NbW2CN2 [Amm2, orthorhombic], ε_[100] = -1%, uniaxial by GGA-PBEsol → D(E) averaged from about 0.2 eV below to about 0.2 eV above EF 0.311 states/eV per atom, strain energy Es 2.665 meV atom⁻¹, σ_uniaxial (tensile > 0) -8.121 GPa
HfMnIrGe [F-43m, cubic] by HISS → computed direct band gap 1.469 eV, hole eff. mass (directional harmonic avg.) 0.258 m₀, GH 127.0 GPa, aggregate Young's modulus Y (VRH) 321.6 GPa, elastic constant C11 377.2 GPa, elastic constant C12 154.4 GPa